| Crystal | Space group | Method | Result | observed |
|---|---|---|---|---|
| CsKSi2 | I41/acd | HSE06 | calculated minimum direct band gap 1.98 eV; calculated Eg (with SOC) 1.83 eV | - |
| rhombohedral EuB2O4 (europium(II) metaborate) | R-3, #148 | HSE06 | calculated minimum direct band gap 2.30 eV | - |
| trigonal In2SeS2 | P-3m1, #164 | HSE06 | calculated minimum direct band gap 1.00 eV; calculated Eg (with SOC) 0.85 eV | - |
| orthorhombic K2Ca2(SO4)3 | P212121, #19 | HSE06 | calculated minimum direct band gap 7.64 eV | - |
| monoclinic B2SO6 | C2/m, #12 | HSE06 | calculated minimum direct band gap 8.08 eV | - |
| orthorhombic lithium titanium selenide (Li4TiSe4) | Pnma, #62 | HSE06 | calculated minimum direct band gap 3.12 eV; calculated Eg (with SOC) 3.06 eV | - |
| rhombohedral Sb2SiTe4 | R-3m, #166 | HSE06 | calculated minimum direct band gap 0.28 eV | - |
| Sb15IF48 | Cm | HSE06 | calculated minimum direct band gap 3.99 eV; calculated Eg (with SOC) 3.89 eV | - |
| tetragonal ScIn(PO4)2 | I-4m2, #119 | HSE06 | calculated minimum direct band gap 5.95 eV; calculated Eg (with SOC) 5.95 eV | - |
| rhombohedral SrCaBiTaO6 | R3, #146 | HSE06 | calculated minimum direct band gap 5.12 eV; calculated Eg (with SOC) 4.31 eV | - |
| orthorhombic Ru3SeS5 | P212121, #19 | HSE06 | calculated minimum direct band gap 1.64 eV; calculated Eg (with SOC) 1.55 eV | - |
| tetragonal Hg2GeSe4 | I-4, #82 | HSE06 | calculated minimum direct band gap 1.25 eV; calculated Eg (with SOC) 1.12 eV | band gap 1.17 eV (low-temperature tetragonal) |